Relaxed structures from a DFT study of the ligand transfer F* + HCl → Cl* + HF, which hands Cl to a top Ca atom (originally bonded to 7 F) on CaF2(111)

They can include metastable forms and reference structures, such as a clean host or a free molecule. Learned potentials proposed many of the starting structures, and made any amorphous part.

A slab (36 Ca and 72 F atoms), relaxed in r2SCAN+rVV10 with the first 24 atoms held:
108
Lattice="13.2681 0 0 6.634 11.4905 0 0 0 22.5" pbc="T T F"
F -0.001 0 6.001
F 6.634 0 6
F 3.317 1.915 6
F 9.951 1.915 6.002
F 6.633 3.83 6
F 13.267 3.83 6.002
F 3.317 5.744 6
F 9.951 5.745 6
F 6.634 7.66 6.001
F 13.268 7.66 6.001
F 9.951 9.575 6.001
F 16.585 9.576 6.002
Ca 2.211 -0.001 6.802
Ca 8.845 0 6.802
Ca 5.528 1.914 6.802
Ca 12.162 1.915 6.802
Ca 2.211 3.83 6.802
Ca 8.845 3.83 6.802
Ca 5.528 5.745 6.802
Ca 12.162 5.745 6.802
Ca 8.845 7.66 6.802
Ca 15.479 7.66 6.802
Ca 5.528 9.575 6.802
Ca 12.162 9.575 6.802
F 4.422 0 7.591
F 11.056 -0.001 7.592
F 1.106 1.915 7.592
F 7.74 1.915 7.592
F 4.423 3.829 7.592
F 11.055 3.83 7.592
F 7.74 5.745 7.592
F 14.373 5.745 7.591
F 4.422 7.66 7.592
F 11.056 7.66 7.591
F 7.739 9.575 7.591
F 14.373 9.575 7.592
F 2.211 -0.001 9.134
F 8.845 0 9.135
F 5.528 1.914 9.135
F 12.162 1.915 9.135
F 2.211 3.83 9.135
F 8.845 3.83 9.135
F 5.528 5.745 9.135
F 12.162 5.745 9.135
F 8.845 7.66 9.134
F 15.479 7.66 9.135
F 5.528 9.575 9.135
F 12.162 9.575 9.135
Ca 4.422 -0.001 9.924
Ca 11.057 0 9.924
Ca 1.106 1.915 9.924
Ca 7.739 1.915 9.924
Ca 4.422 3.83 9.924
Ca 11.056 3.83 9.924
Ca 7.739 5.745 9.924
Ca 14.373 5.745 9.924
Ca 4.422 7.66 9.924
Ca 11.056 7.66 9.924
Ca 7.74 9.575 9.924
Ca 14.373 9.575 9.924
F 0 0 10.713
F 6.634 0 10.713
F 3.317 1.915 10.713
F 9.951 1.914 10.713
F 6.634 3.83 10.713
F 13.268 3.83 10.713
F 3.317 5.745 10.713
F 9.951 5.745 10.713
F 6.634 7.66 10.713
F 13.268 7.66 10.713
F 9.95 9.574 10.713
F 16.585 9.575 10.713
F 4.422 -0.001 12.256
F 11.057 0 12.256
F 1.105 1.915 12.257
F 7.74 1.915 12.256
F 4.422 3.83 12.256
F 11.057 3.83 12.256
F 7.74 5.745 12.256
F 14.374 5.745 12.256
F 4.422 7.66 12.256
F 11.056 7.659 12.256
F 7.74 9.575 12.256
F 14.374 9.575 12.256
Ca 0 -0.001 13.046
Ca 6.634 -0.001 13.046
Ca 3.317 1.914 13.045
Ca 9.951 1.914 13.046
Ca 6.634 3.829 13.045
Ca 13.268 3.83 13.046
Ca 3.317 5.745 13.046
Ca 9.951 5.744 13.046
Ca 6.634 7.66 13.046
Ca 13.268 7.66 13.046
Ca 9.951 9.575 13.046
Ca 16.585 9.575 13.045
F 2.212 -0.001 13.843
F 8.845 0 13.843
F 5.528 1.914 13.843
F 12.162 1.914 13.844
F 2.211 3.83 13.844
F 8.846 3.829 13.843
F 5.528 5.745 13.843
F 12.163 5.745 13.844
F 8.845 7.66 13.844
F 15.48 7.659 13.844
F 5.529 9.575 13.843
F 12.162 9.575 13.843

A slab (36 Ca, 1 Cl, 72 F and 1 H atoms), relaxed in r2SCAN+rVV10 with the first 24 atoms held:
110
Lattice="13.2681 0 0 6.634 11.4905 0 0 0 22.5" pbc="T T F"
F -0.001 0 6.001
F 6.634 0 6
F 3.317 1.915 6
F 9.951 1.915 6.002
F 6.633 3.83 6
F 13.267 3.83 6.002
F 3.317 5.744 6
F 9.951 5.745 6
F 6.634 7.66 6.001
F 13.268 7.66 6.001
F 9.951 9.575 6.001
F 16.585 9.576 6.002
Ca 2.211 -0.001 6.802
Ca 8.845 0 6.802
Ca 5.528 1.914 6.802
Ca 12.162 1.915 6.802
Ca 2.211 3.83 6.802
Ca 8.845 3.83 6.802
Ca 5.528 5.745 6.802
Ca 12.162 5.745 6.802
Ca 8.845 7.66 6.802
Ca 15.479 7.66 6.802
Ca 5.528 9.575 6.802
Ca 12.162 9.575 6.802
F 11.053 0.001 7.587
F 1.102 1.911 7.586
F 7.741 1.923 7.592
F 4.422 3.829 7.588
F 11.058 3.835 7.59
F 7.739 5.745 7.586
F 14.38 5.736 7.592
F 11.06 7.67 7.607
F 17.686 7.656 7.586
F 7.739 9.577 7.588
F 14.367 9.574 7.59
F 11.063 11.48 7.606
F 2.215 0 9.136
F 8.837 0.002 9.13
F 5.522 1.902 9.133
F 12.162 1.923 9.127
F 2.225 3.805 9.139
F 8.857 3.855 9.144
F 5.531 5.736 9.127
F 12.158 5.758 9.133
F 8.849 7.662 9.135
F 15.472 7.658 9.13
F 18.785 9.573 9.123
F 12.166 9.576 9.158
Ca 11.048 0.006 9.912
Ca 1.105 1.909 9.922
Ca 7.744 1.927 9.914
Ca 4.427 3.815 9.923
Ca 11.063 3.847 9.923
Ca 14.379 5.733 9.913
Ca 7.741 5.753 9.922
Ca 17.684 7.654 9.912
Ca 7.724 9.576 9.911
Ca 14.374 9.575 9.921
Ca 11.06 7.687 9.96
Ca 11.059 11.467 9.959
F 6.638 0.023 10.726
F 13.253 0.006 10.695
F 9.955 1.93 10.697
F 6.629 3.822 10.698
F 13.267 3.837 10.694
F 3.323 5.731 10.698
F 13.272 7.638 10.724
F 6.623 7.653 10.693
F 9.907 9.578 10.733
F 16.585 9.574 10.701
F 3.344 1.859 10.759
F 9.979 5.805 10.76
F 11.036 0.011 12.232
F 7.767 1.945 12.245
F 14.359 1.94 12.227
F 4.425 3.814 12.249
F 11.059 3.848 12.246
F 7.723 5.722 12.229
F 14.401 5.718 12.243
F 17.674 7.648 12.232
F 7.653 9.577 12.24
F 14.373 9.578 12.226
F 11.123 7.819 12.384
F 11.12 11.339 12.386
Ca 13.212 0.021 13.028
Ca 6.717 0.056 13.047
Ca 9.966 1.945 13.039
Ca 6.641 3.841 13.038
Ca 13.276 3.822 13.037
Ca 3.331 5.718 13.04
Ca 6.581 7.642 13.027
Ca 13.349 7.605 13.047
Ca 16.58 9.575 13.038
Ca 3.32 1.892 13.07
Ca 9.953 5.77 13.071
Ca 9.752 9.578 13.108
F 8.88 0.027 13.829
F 2.115 0.052 13.764
F 5.549 1.92 13.813
F 12.152 1.928 13.831
F 2.22 3.813 13.842
F 8.857 3.854 13.842
F 5.516 5.734 13.835
F 12.186 5.744 13.809
F 8.75 7.611 13.759
F 15.514 7.637 13.823
F 18.756 9.575 13.831
F 12.76 9.581 14.244
H 11.863 9.573 15.026
Cl 10.585 9.552 15.795

A slab (36 Ca, 1 Cl, 72 F and 1 H atoms), relaxed in r2SCAN+rVV10 with the first 24 atoms held:
110
Lattice="13.2681 0 0 6.634 11.4905 0 0 0 22.5" pbc="T T F"
F -0.001 0 6.001
F 6.634 0 6
F 3.317 1.915 6
F 9.951 1.915 6.002
F 6.633 3.83 6
F 13.267 3.83 6.002
F 3.317 5.744 6
F 9.951 5.745 6
F 6.634 7.66 6.001
F 13.268 7.66 6.001
F 9.951 9.575 6.001
F 16.585 9.576 6.002
Ca 2.211 -0.001 6.802
Ca 8.845 0 6.802
Ca 5.528 1.914 6.802
Ca 12.162 1.915 6.802
Ca 2.211 3.83 6.802
Ca 8.845 3.83 6.802
Ca 5.528 5.745 6.802
Ca 12.162 5.745 6.802
Ca 8.845 7.66 6.802
Ca 15.479 7.66 6.802
Ca 5.528 9.575 6.802
Ca 12.162 9.575 6.802
F 1.105 1.911 7.586
F 7.745 1.921 7.592
F 4.426 3.828 7.586
F 11.057 3.831 7.588
F 7.742 5.747 7.589
F 14.375 5.743 7.587
F 11.063 7.667 7.607
F 17.689 7.659 7.588
F 7.731 9.573 7.592
F 14.364 9.573 7.607
F 11.058 11.487 7.591
F 17.688 11.489 7.59
F 5.533 1.91 9.13
F 12.155 1.911 9.128
F 2.216 3.821 9.124
F 8.86 3.852 9.142
F 5.535 5.749 9.128
F 12.161 5.748 9.135
F 8.859 7.662 9.134
F 15.476 7.662 9.135
F 18.769 9.573 9.141
F 8.846 11.483 9.13
F 15.47 11.478 9.134
F 12.161 9.577 9.159
Ca 4.421 0.002 9.921
Ca 1.102 1.906 9.912
Ca 7.747 1.924 9.913
Ca 4.431 3.828 9.912
Ca 11.061 3.834 9.922
Ca 14.382 5.73 9.911
Ca 7.751 5.758 9.924
Ca 17.684 7.658 9.922
Ca 7.728 9.573 9.913
Ca 17.673 11.486 9.923
Ca 11.077 7.675 9.959
Ca 14.35 9.564 9.959
F 6.651 0.016 10.723
F 3.316 1.916 10.701
F 9.944 1.907 10.696
F 6.644 3.84 10.696
F 13.268 3.817 10.694
F 3.328 5.738 10.692
F 13.291 7.62 10.733
F 6.643 7.662 10.696
F 9.928 9.568 10.722
F 19.887 11.486 10.696
F 9.986 5.797 10.759
F 16.522 9.57 10.758
F 1.102 1.892 12.232
F 7.749 1.954 12.246
F 4.443 3.822 12.232
F 11.044 3.802 12.227
F 14.418 5.669 12.241
F 7.751 5.754 12.247
F 4.452 7.656 12.228
F 7.701 9.587 12.245
F 11.057 11.489 12.225
F 17.677 11.485 12.247
F 11.158 7.795 12.384
F 14.206 9.554 12.384
Ca 6.641 0.099 13.044
Ca 3.319 1.911 13.038
Ca 9.955 1.926 13.037
Ca 13.277 3.774 13.028
Ca 6.651 3.856 13.038
Ca 3.36 5.709 13.029
Ca 6.621 7.662 13.038
Ca 9.861 9.619 13.045
Ca 19.87 11.488 13.037
Ca 9.968 5.759 13.07
Ca 13.366 7.489 13.105
Ca 16.562 9.567 13.07
F 2.174 0.02 13.826
F 8.837 0.021 13.807
F 12.156 1.899 13.835
F 5.529 1.957 13.825
F 2.231 3.795 13.828
F 8.858 3.85 13.841
F 12.164 5.635 13.759
F 5.546 5.743 13.836
F 15.572 7.604 13.76
F 8.83 7.677 13.807
F 18.772 9.574 13.841
F 11.86 10.096 14.244
H 12.313 9.316 15.018
Cl 12.953 8.21 15.788

A slab (36 Ca, 1 Cl, 72 F and 1 H atoms), relaxed in r2SCAN+rVV10 with the first 24 atoms held:
110
Lattice="13.2681 0 0 6.634 11.4905 0 0 0 22.5" pbc="T T F"
F -0.001 0 6.001
F 6.634 0 6
F 3.317 1.915 6
F 9.951 1.915 6.002
F 6.633 3.83 6
F 13.267 3.83 6.002
F 3.317 5.744 6
F 9.951 5.745 6
F 6.634 7.66 6.001
F 13.268 7.66 6.001
F 9.951 9.575 6.001
F 16.585 9.576 6.002
Ca 2.211 -0.001 6.802
Ca 8.845 0 6.802
Ca 5.528 1.914 6.802
Ca 12.162 1.915 6.802
Ca 2.211 3.83 6.802
Ca 8.845 3.83 6.802
Ca 5.528 5.745 6.802
Ca 12.162 5.745 6.802
Ca 8.845 7.66 6.802
Ca 15.479 7.66 6.802
Ca 5.528 9.575 6.802
Ca 12.162 9.575 6.802
F 4.427 0.012 7.604
F 1.105 1.914 7.582
F 7.738 1.916 7.586
F 4.425 3.822 7.603
F 11.056 3.829 7.585
F 14.372 5.744 7.585
F 7.744 5.757 7.6
F 11.051 7.664 7.596
F 17.686 7.657 7.589
F 7.742 9.571 7.595
F 14.374 9.568 7.591
F 17.688 11.486 7.584
F 12.163 1.902 9.122
F 2.213 3.83 9.13
F 8.839 3.837 9.129
F 5.525 5.733 9.133
F 12.159 5.757 9.127
F 15.475 7.638 9.143
F 5.532 9.564 9.128
F 12.154 9.586 9.132
F 8.846 11.486 9.131
F 15.473 11.487 9.127
F 5.539 1.927 9.155
F 8.855 7.681 9.16
Ca 4.432 0.033 9.946
Ca 7.75 1.92 9.915
Ca 14.358 1.908 9.902
Ca 11.056 3.828 9.903
Ca 14.368 5.74 9.918
Ca 7.747 5.761 9.932
Ca 4.416 7.644 9.915
Ca 11.051 7.677 9.94
Ca 7.746 9.571 9.94
Ca 14.369 9.569 9.916
Ca 17.689 11.476 9.91
Ca 4.43 3.812 9.955
F 3.271 1.917 10.71
F 9.964 1.91 10.683
F 13.26 3.836 10.68
F 6.651 3.869 10.74
F 3.336 5.69 10.745
F 9.966 5.737 10.705
F 6.605 7.65 10.707
F 13.24 7.67 10.718
F 16.583 9.562 10.688
F 6.637 11.459 10.712
F 13.272 11.478 10.714
F 9.989 9.652 10.761
F 7.767 1.917 12.202
F 14.281 1.917 12.222
F 11.062 3.808 12.224
F 14.356 5.765 12.221
F 17.647 7.643 12.242
F 14.395 9.56 12.239
F 17.677 11.473 12.222
F 7.798 5.825 12.286
F 10.985 7.68 12.285
F 7.767 9.487 12.269
F 4.497 0.179 12.37
F 4.479 3.684 12.36
Ca 9.96 1.893 13.031
Ca 13.228 3.835 13.019
Ca 10.008 5.69 13.05
Ca 13.258 7.659 13.047
Ca 16.572 9.553 13.032
Ca 19.858 11.456 13.04
Ca 3.118 1.936 13.071
Ca 6.723 3.876 13.065
Ca 16.562 5.72 13.059
Ca 6.544 7.661 13.051
Ca 10.01 9.692 13.079
Ca 13.364 11.482 13.05
F 12.139 1.897 13.832
F 8.899 3.814 13.806
F 15.386 3.875 13.784
F 5.507 5.731 13.79
F 12.178 5.736 13.811
F 15.464 7.641 13.841
F 12.209 9.606 13.794
F 18.75 9.567 13.813
F 8.755 11.481 13.753
F 15.523 11.47 13.829
F 6.146 1.936 14.227
Cl 8.852 7.677 14.659
H 5.021 1.896 14.887
F 4.048 1.86 15.173

A slab (36 Ca, 1 Cl, 72 F and 1 H atoms), relaxed in r2SCAN+rVV10 with the first 24 atoms held:
110
Lattice="13.2681 0 0 6.634 11.4905 0 0 0 22.5" pbc="T T F"
F -0.001 0 6.001
F 6.634 0 6
F 3.317 1.915 6
F 9.951 1.915 6.002
F 6.633 3.83 6
F 13.267 3.83 6.002
F 3.317 5.744 6
F 9.951 5.745 6
F 6.634 7.66 6.001
F 13.268 7.66 6.001
F 9.951 9.575 6.001
F 16.585 9.576 6.002
Ca 2.211 -0.001 6.802
Ca 8.845 0 6.802
Ca 5.528 1.914 6.802
Ca 12.162 1.915 6.802
Ca 2.211 3.83 6.802
Ca 8.845 3.83 6.802
Ca 5.528 5.745 6.802
Ca 12.162 5.745 6.802
Ca 8.845 7.66 6.802
Ca 15.479 7.66 6.802
Ca 5.528 9.575 6.802
Ca 12.162 9.575 6.802
F 4.426 0.003 7.59
F 1.106 1.904 7.602
F 7.736 1.918 7.583
F 4.424 3.841 7.589
F 11.06 3.828 7.586
F 14.376 5.741 7.587
F 7.741 5.752 7.596
F 11.055 7.653 7.601
F 17.684 7.658 7.587
F 7.746 9.58 7.61
F 14.367 9.572 7.583
F 17.689 11.489 7.584
F 8.837 -0.001 9.118
F 5.53 1.933 9.132
F 12.17 1.904 9.132
F 2.209 3.817 9.129
F 8.846 3.842 9.129
F 12.171 5.723 9.14
F 5.544 5.768 9.139
F 15.463 7.651 9.13
F 5.53 9.57 9.129
F 12.153 9.572 9.129
F 8.84 7.675 9.153
F 8.85 11.487 9.155
Ca 4.432 0.012 9.912
Ca 7.739 1.929 9.91
Ca 4.427 3.847 9.915
Ca 11.063 3.816 9.913
Ca 14.372 5.726 9.921
Ca 7.75 5.771 9.941
Ca 11.049 7.655 9.935
Ca 17.682 7.666 9.914
Ca 14.359 9.569 9.909
Ca 17.673 11.482 9.904
Ca 1.113 1.885 9.954
Ca 7.749 9.59 9.968
F 6.645 0.006 10.687
F 3.321 1.939 10.715
F 9.944 1.916 10.684
F 13.3 3.769 10.743
F 6.65 3.868 10.719
F 9.963 5.735 10.708
F 16.58 5.739 10.692
F 13.243 7.646 10.717
F 9.967 9.584 10.734
F 16.567 9.566 10.685
F 19.864 11.471 10.735
F 6.632 7.709 10.761
F 4.462 0.041 12.211
F 7.73 1.934 12.222
F 11.065 3.815 12.223
F 4.448 3.857 12.241
F 14.368 5.724 12.236
F 17.637 7.645 12.229
F 14.35 9.568 12.221
F 17.601 11.479 12.228
F 7.78 5.829 12.289
F 11.01 7.649 12.291
F 1.168 1.763 12.363
F 7.813 9.66 12.392
Ca 6.649 0.023 13.033
Ca 9.911 1.913 13.023
Ca 6.654 3.874 13.047
Ca 16.565 5.747 13.034
Ca 13.257 7.633 13.047
Ca 16.506 9.556 13.025
Ca 3.404 1.968 13.054
Ca 13.288 3.783 13.058
Ca 10.006 5.662 13.055
Ca 6.536 7.684 13.08
Ca 10.075 9.639 13.075
Ca 19.709 11.474 13.088
F 8.812 0.004 13.831
F 12.08 1.937 13.777
F 5.581 1.959 13.832
F 2.225 3.83 13.814
F 8.847 3.813 13.813
F 12.199 5.698 13.819
F 5.497 5.759 13.82
F 15.442 7.644 13.828
F 18.669 9.541 13.781
F 12.23 9.589 13.814
F 2.799 0.054 14.215
Cl 8.864 7.664 14.65
H 1.674 0.024 14.925
F 0.71 0.026 15.211

A slab (36 Ca, 1 Cl and 71 F atoms), relaxed in r2SCAN+rVV10 with the first 24 atoms held:
108
Lattice="13.2681 0 0 6.634 11.4905 0 0 0 22.5" pbc="T T F"
F -0.001 0 6.001
F 6.634 0 6
F 3.317 1.915 6
F 9.951 1.915 6.002
F 6.633 3.83 6
F 13.267 3.83 6.002
F 3.317 5.744 6
F 9.951 5.745 6
F 6.634 7.66 6.001
F 13.268 7.66 6.001
F 9.951 9.575 6.001
F 16.585 9.576 6.002
Ca 2.211 -0.001 6.802
Ca 8.845 0 6.802
Ca 5.528 1.914 6.802
Ca 12.162 1.915 6.802
Ca 2.211 3.83 6.802
Ca 8.845 3.83 6.802
Ca 5.528 5.745 6.802
Ca 12.162 5.745 6.802
Ca 8.845 7.66 6.802
Ca 15.479 7.66 6.802
Ca 5.528 9.575 6.802
Ca 12.162 9.575 6.802
F 4.425 0.004 7.59
F 1.107 1.914 7.589
F 7.74 1.916 7.589
F 4.423 3.831 7.589
F 11.058 3.826 7.591
F 7.742 5.75 7.598
F 14.372 5.744 7.589
F 11.051 7.66 7.598
F 17.685 7.66 7.591
F 7.743 9.571 7.598
F 14.372 9.575 7.589
F 17.691 11.489 7.589
F 8.845 0 9.131
F 5.536 1.928 9.135
F 12.17 1.901 9.135
F 2.211 3.83 9.131
F 8.845 3.834 9.133
F 5.531 5.747 9.133
F 12.159 5.747 9.133
F 15.464 7.66 9.135
F 5.532 9.573 9.133
F 12.159 9.573 9.133
F 8.845 11.486 9.133
F 8.845 7.66 9.153
Ca 4.428 0.009 9.915
Ca 1.11 1.909 9.921
Ca 7.744 1.921 9.921
Ca 4.425 3.837 9.921
Ca 11.062 3.82 9.915
Ca 14.366 5.744 9.921
Ca 7.744 5.754 9.94
Ca 11.046 7.66 9.94
Ca 17.679 7.66 9.915
Ca 7.745 9.566 9.94
Ca 14.366 9.576 9.921
Ca 17.693 11.483 9.921
F 6.637 0.004 10.702
F 3.319 1.92 10.701
F 9.953 1.909 10.702
F 13.271 3.825 10.702
F 6.647 3.854 10.73
F 9.964 5.722 10.721
F 16.579 5.744 10.702
F 6.607 7.66 10.721
F 13.24 7.66 10.73
F 9.964 9.598 10.721
F 16.579 9.575 10.701
F 6.647 11.466 10.73
F 4.445 0.039 12.249
F 1.11 1.912 12.244
F 7.743 1.917 12.244
F 4.422 3.834 12.244
F 11.079 3.791 12.249
F 14.369 5.742 12.243
F 17.646 7.66 12.248
F 14.369 9.578 12.244
F 17.69 11.485 12.244
F 7.777 5.809 12.293
F 10.982 7.659 12.293
F 7.776 9.511 12.293
Ca 6.65 0.02 13.039
Ca 3.326 1.939 13.039
Ca 9.961 1.891 13.039
Ca 13.284 3.809 13.039
Ca 16.559 5.741 13.039
Ca 16.559 9.578 13.039
Ca 6.643 3.845 13.054
Ca 9.999 5.66 13.06
Ca 6.536 7.66 13.06
Ca 13.25 7.66 13.054
Ca 10 9.659 13.06
Ca 6.643 11.474 13.054
F 2.222 0.036 13.818
F 8.845 0 13.838
F 5.541 1.937 13.842
F 12.175 1.892 13.84
F 2.211 3.83 13.838
F 8.856 3.793 13.818
F 5.491 5.736 13.817
F 12.188 5.717 13.818
F 15.453 7.66 13.84
F 12.188 9.603 13.817
F 18.759 9.583 13.818
Cl 8.845 7.66 14.667
